{"compound": "Ga2O3 in the amorphous phase", "system": "O atom (bonded to 4 Ga; to 3 Ga without the defect; 3.01 Å from the defect) at interstitial H (charge +1; as a hydroxyl; nearest metals Ga at 2.4 Å, Ga at 2.5 Å, Ga at 2.8 Å, Ga at 3.0 Å and Ga at 3.1 Å)", "method": "r²SCAN", "remark": "such values missed their lab check; a learned potential made the glass; includes a lasting rearrangement of the glass", "quadrupole coupling C_Q of ¹⁷O [MHz]": -4.28, "field-gradient asymmetry η": 0.49}
{"compound": "amorphous Ga-Zn oxide (Ga:Zn = 1:2)", "system": "O atom (neighbours Zn at 1.91 Å (which has 4 O), Ga at 1.95 Å (5 O), Zn at 2.01 Å (4 O), Zn at 2.02 Å (5 O)), defect-free, quenched sample 4", "method": "r²SCAN ΔSCF", "remark": "not checked against measurements; a learned potential made the glass", "core-level O 1s binding-energy shift (relative to its element's mean in the defect-free film) [eV]": -0.50}
{"compound": "β-silicon nitride", "system": "point defect Zn(i), direction-averaged, at a neutral defect density of 1e20 cm^-3", "method": "PBEsol (partly with r²SCAN force constants) + T-matrix and Boltzmann transport", "remark": "the same calculation in r2SCAN missed its lab check; this method makes the pure crystal's conductivity far too high; rough, as an atom is too loosely held to be harmonic", "added thermal resistivity at 300 K [m K/kW]": 4.4}
{"compound": "ordered Mg0.25Zn0.75Se", "space_group": "P-43m", "system": "point defect Si(i), alloy with an ordered atomic arrangement", "method": "DD-RSH-CAM", "remark": "a lower state may be missing; a charge may not be stable; this method missed its lab check", "transition level above valence band (+2/+1) [eV]": 2.01, "transition level below conduction band (+2/+1) [eV]": 1.37, "transition level above valence band (+1/0) [eV]": 2.03, "transition level below conduction band (+1/0) [eV]": 1.34, "transition level above valence band (0/-1) [eV]": 3.19, "transition level below conduction band (0/-1) [eV]": 0.18}